DFT results

formula	space group	case	method	remark	integrated spin magnetization in the atom's Voronoi volume [electrons]
HfO2	Pca21	W on Hf's site, charge -2, spin 1, about C1 symmetry, nucleus: Hf with 7 O at 2.04 to 2.30 Å and 1 W at 2.88 Å, 2.88 Å from the atom with the most spin	PBEsol on HSE06 geometries	this charge is never the stable one; the electron may be partly the host's own	-0.016